a-InGaZnO (In:Ga:Zn = 3:2:1), O atom (bonded to 2 In, 1 Ga and 1 Zn; 2.85 Å from the defect) at an O vacancy (charge +2; the missing O was bonded to 1 In, 1 Ga and 1 Zn; nearest metals In at 2.2 Å, Ga at 2.5 Å, Zn at 2.7 Å, Zn at 2.7 Å and In at 3.5 Å) by r²SCAN (remark: not checked against measurements; a learned potential made the glass; without the cell's charged background, about 0.2 eV higher per unit of positive charge; with the core hole its sign may differ) → initial-state O 1s core-level binding energy shift relative to the O average in the defect-free film 0.38 eV, O 1s BE shift (initial state only, same atom, defective minus pristine) 0.26 eV
amorphous In-Ga-Zn oxide (In:Ga:Zn = 1:4:1), O atom (bonded to 1 In, 2 Ga and 1 Zn; 3.63 Å from the defect) at an O vacancy (charge 0; the missing O was bonded to 1 In, 1 Ga and 1 Zn; nearest metals In at 2.3 Å, Zn at 2.3 Å, Ga at 2.6 Å, Ga at 2.6 Å and Zn at 3.2 Å) by r²SCAN (remark: not checked against measurements; a learned potential made the glass; it may ionize in a larger cell; includes a lasting rearrangement of the glass; with the core hole its sign may differ) → initial-state O 1s core-level binding energy shift relative to the O average in the defect-free film 0.10 eV, O 1s BE shift (initial state only, same atom, defective minus pristine) -0.01 eV
amorphous InZnO_x (In/Zn = 1/2), O atom (bonded to 1 In and 3 Zn; 3.42 Å from the defect) at an O vacancy (charge 0; the missing O was bonded to 2 In and 2 Zn; nearest metals Zn at 2.1 Å, Zn at 2.2 Å, In at 2.3 Å, In at 2.6 Å and Zn at 3.3 Å) by r²SCAN (remark: not checked against measurements; a learned potential made the glass; with the core hole its sign may differ) → initial-state O 1s core-level binding energy shift relative to the O average in the defect-free film -0.12 eV, O 1s BE shift (initial state only, same atom, defective minus pristine) 0.20 eV
amorphous InGaO_x (In/Ga = 2/1), O atom (bonded to 2 In and 1 Ga; 3.77 Å from the defect) at interstitial H (charge -1; as H on metal; nearest metals In at 1.8 Å, Ga at 2.5 Å, Ga at 2.8 Å, Ga at 2.9 Å and Ga at 3.0 Å) by r²SCAN (remark: not checked against measurements; a learned potential made the glass; usually not the lowest form at this charge; includes a lasting rearrangement of the glass; without the cell's charged background, about 0.2 eV higher per unit of positive charge; with the core hole its sign may differ) → initial-state O 1s core-level binding energy shift relative to the O average in the defect-free film -0.35 eV, O 1s BE shift (initial state only, same atom, defective minus pristine) 0.09 eV
amorphous InZnO_x (In/Zn = 5/1), O atom (bonded to 3 In; to 4 In without the defect; 2.33 Å from the defect) at an O vacancy (charge +2; the missing O was bonded to 4 In; nearest metals In at 2.2 Å, In at 2.2 Å, In at 2.4 Å, In at 2.4 Å and In at 3.0 Å) by r²SCAN (remark: not checked against measurements; a learned potential made the glass; without the cell's charged background, about 0.2 eV higher per unit of positive charge; with the core hole its sign may differ) → initial-state O 1s core-level binding energy shift relative to the O average in the defect-free film -0.01 eV, O 1s BE shift (initial state only, same atom, defective minus pristine) 0.26 eV
amorphous InZnO_x (In/Zn = 1/3), O atom (neighbours Zn at 1.90 Å (which has 3 O), Zn at 1.95 Å (4 O), Zn at 2.02 Å (4 O), Zn at 2.16 Å (5 O); 2.62 Å from the defect) at an O vacancy holding one H (charge -1; as H on metal; the missing O was bonded to 2 In and 1 Zn; nearest metals Zn at 1.9 Å, In at 2.1 Å, In at 2.2 Å, Zn at 2.6 Å and Zn at 2.9 Å) by r²SCAN (remark: not checked against measurements; a learned potential made the glass; it may ionize in a larger cell; metals trap two of the electrons, and in HSE06 such forms are almost never as stable as charge +1; without the cell's charged background, about 0.2 eV higher per unit of positive charge; with the core hole its sign may differ) → initial-state O 1s core-level binding energy shift relative to the O average in the defect-free film 0.06 eV, O 1s BE shift (initial state only, same atom, defective minus pristine) 0.47 eV
amorphous GaZnO_x (Ga/Zn = 2/1), O atom (of a hydroxyl; neighbours Ga at 1.88 Å (which has 4 O), Ga at 1.93 Å (5 O); H at 0.973 Å; 0.97 Å from the defect) at interstitial H (charge +1; as a hydroxyl; nearest metals Ga at 2.5 Å, Ga at 2.6 Å, Ga at 2.7 Å, Zn at 2.9 Å and Ga at 2.9 Å) by r²SCAN (remark: not checked against measurements; a learned potential made the glass; includes a lasting rearrangement of the glass; without the cell's charged background, about 0.2 eV higher per unit of positive charge; with the core hole its sign may differ) → initial-state O 1s core-level binding energy shift relative to the O average in the defect-free film 0.88 eV, O 1s BE shift (initial state only, same atom, defective minus pristine) 0.78 eV
a-InGaZnO (In:Ga:Zn = 2:3:1), O atom (bonded to 4 In; 2.59 Å from the defect) at an O vacancy holding one H (charge +1; as H on metal; the missing O was bonded to 3 In and 1 Ga; nearest metals In at 2.3 Å, In at 2.4 Å, Ga at 2.4 Å, In at 2.5 Å and Ga at 2.8 Å) by r²SCAN (remark: not checked against measurements; a learned potential made the glass; without the cell's charged background, about 0.2 eV higher per unit of positive charge; with the core hole its sign may differ) → initial-state O 1s core-level binding energy shift relative to the O average in the defect-free film 0.11 eV, O 1s BE shift (initial state only, same atom, defective minus pristine) -0.11 eV
amorphous GaZnO_x (Ga/Zn = 1/1), O atom (bonded to 2 Ga and 1 Zn; 3.41 Å from the defect) at an O vacancy holding one H (charge +1; as H on metal; the missing O was bonded to 3 Ga; nearest metals Ga at 1.9 Å, Ga at 2.4 Å, Ga at 2.8 Å, Zn at 2.9 Å and Zn at 3.4 Å) by r²SCAN (remark: not checked against measurements; a learned potential made the glass; without the cell's charged background, about 0.2 eV higher per unit of positive charge; with the core hole its sign may differ) → initial-state O 1s core-level binding energy shift relative to the O average in the defect-free film -0.05 eV, O 1s BE shift (initial state only, same atom, defective minus pristine) 0.03 eV
amorphous InGaO_x (In/Ga = 1/5), O atom (bonded to 3 Ga; 2.04 Å from the defect) at an O vacancy with two H 4.0 and 5.8 Å away (charge +2; as one H on metal and a hydroxyl; the missing O was bonded to 3 Ga; the metals nearest to the vacant site are Ga at 2.1 Å, Ga at 2.2 Å, Ga at 2.6 Å, Ga at 2.8 Å and Ga at 3.0 Å) by r²SCAN (remark: not checked against measurements; a learned potential made the glass; includes a lasting rearrangement of the glass; without the cell's charged background, about 0.2 eV higher per unit of positive charge; with the core hole its sign may differ) → initial-state O 1s core-level binding energy shift relative to the O average in the defect-free film 1.06 eV, O 1s BE shift (initial state only, same atom, defective minus pristine) 0.70 eV
amorphous InGaO_x (In/Ga = 1/2), O atom (bonded to 3 Ga; 2.47 Å from the defect) at interstitial H (charge +1; as a hydroxyl; nearest metals Ga at 2.4 Å, In at 2.6 Å, Ga at 3.1 Å, Ga at 3.2 Å and In at 3.2 Å) by r²SCAN (remark: not checked against measurements; a learned potential made the glass; includes a lasting rearrangement of the glass; without the cell's charged background, about 0.2 eV higher per unit of positive charge; with the core hole its sign may differ) → initial-state O 1s core-level binding energy shift relative to the O average in the defect-free film -0.46 eV, O 1s BE shift (initial state only, same atom, defective minus pristine) -0.04 eV